First-principles data

| compound | case | theory | remark | site spin magnetisation (Voronoi-cell integration) [electrons] |
|---|---|---|---|---|
| c-elemental silicon | Taᵢ, charge +2, spin 3/2, about Td symmetry, nucleus: Si with 4 Si at 2.35 to 2.36 Å, 9.73 Å from the atom with the most spin, mean of 12 alike | PBEsol on HSE06 geometries | sensitive to the k-mesh | 0.007 |